Computed values

α-NbPd$_{3}$, Nb-site Cd, 1 in 9
functional: r2SCAN
density of states within about 0.4 eV of the Fermi level: 0.476 states/eV per atom

Y$_{3}$AlSe$_{2}$, film with its surfaces parallel to the (001) planes, about 13 Å thick (on the ordered crystal's own axes), with Lu for the outermost Y
functional: HSE06
calculated band gap: 0.0 eV

NiSn4 [P4/nbm]
functional: PBEsol
formation energy: -0.2 eV/atom

Ca3Pt4Si2 [C2/m], (010) surface, 8.5 Å film
functional: r2SCAN
density of states within about 0.2 eV of the Fermi level: 0.474 states/eV per atom

MgTi4O8 [F-43m], (001) surface, 4.2 Å film
functional: r2SCAN
mean distance to the nearest neighbour: 1.890 Å
distance between the film's outermost nuclei: 2.129 Å
shortest distance between two atoms: 1.861 Å

InGa4P5 [R3m], neutral P vacancy (site 5 of 5), 30-atom cell
functional: HSE06
calculated widest gap near the Fermi level: 0.204 eV
calculated gap between filled and empty levels: 0.000 eV

Ca$_{2}$PdIn [P4/mmm, No. 123], In-site Cd, 1 in 8
functional: PBEsol
substitution energy: 0.2 eV

Nb$_{2}$Te [P4/nmm, No. 129], 2D form, 1 layer
functional: rVV10
work function: 4.0 eV

full-Heusler TiPd$_{2}$Sn, (110) face, 4.5 Å film
functional: TM
density of states within about 0.2 eV of the Fermi level: 1.001 states/eV per atom

KRuTeO$_{6}$ [P312, No. 149], (11$\bar{2}$0) face, 5.2 Å film
functional: PBEsol
remark: not the ground state; doubtful: the run may have ended in a false, metastable or unconverged electronic or spin state
density of states within about 0.2 eV of the Fermi level: 0.622 states/eV per atom

CuTi$_{2}$Sb$_{3}$ [P$\bar{4}$m2, No. 115], Sb-site Sn (5-fold site), 1 in 12
functional: HSE06
density of states within about 0.4 eV of the Fermi level: 0.463 states/eV per atom

Ga$_{6}$PSb$_{5}$ [Pm, No. 6], Ga-site Ge (site 2 of 6), 1 in 12
functional: r2SCAN
lattice constant a: 7.359 Å
lattice constant b: 4.322 Å
lattice constant c: 10.36 Å
mean distance from the doped site to its 4 nearest neighbours: 2.639 Å
change in volume per atom: 0.684 %